Simulation summary

Q: What does r2SCAN give for trigonal BaSi2 (P-3m1)?
A: The theoretical density is 4.20 g/cm^3, the decomposition energy (negative if stable) is 31 meV atom⁻¹, the cohesive energy per atom is 4.22 eV atom⁻¹ and the DOS at the Fermi level is 0.28 per eV per atom.
Measurements on it find a density of 4.26 g/cm³ (high-pressure form, EuGe2 type).

Q: What does r2SCAN+rVV10 give for TlAsS2 (P1, no. 1) (no spin)?
A: The theoretical density is 5.49 g/cm^3 and the cohesive energy per atom is 3.18 eV atom⁻¹.
Measurements on TlAsS2 (lorandite, P21/c) find a density of 5.53 g/cm³.

Task: estimate the r2SCAN result for CoNiGa2 (P4/mmm, no. 123).
Answer: theoretical density 9.02 g/cm^3, decomposition energy (negative if stable) 44 meV atom⁻¹, cohesive energy per atom 4.03 eV atom⁻¹ and DOS at the Fermi level 0.40 per eV per atom

Q: What does r2SCAN give for magnesium aluminum oxide spinel?
A: The theoretical density is 3.58 g/cm^3, the decomposition energy (negative if stable) is -41 meV atom⁻¹ and the cohesive energy per atom is 6.15 eV atom⁻¹.
In experiments on it, the density is 3.55 g/cm³ (spinel, specific gravity of mineral) and the cohesive energy is 6.101 eV per atom.

Q: What does rev-vdW-DF2 give for PbLuAgS3 (Cmc21, no. 36)?
A: The theoretical density is 7.07 g/cm^3 and the decomposition energy (negative if stable) is 39 meV atom⁻¹.

Task: estimate the r2SCAN result for C3H3N3Cl4 (C2, no. 5).
Answer: theoretical density 1.65 g/cm^3, decomposition energy (negative if stable) 314 meV atom⁻¹ and cohesive energy per atom 3.80 eV atom⁻¹

Task: estimate the r2SCANh result for RbHg2F6 (P4/m).
Answer: theoretical density 5.64 g/cm^3

Task: estimate the r2SCAN result for CsCa(OH)3 (R3c).
Answer: theoretical density 3.48 g/cm^3, decomposition energy (negative if stable) 13 meV atom⁻¹ and cohesive energy per atom 4.06 eV atom⁻¹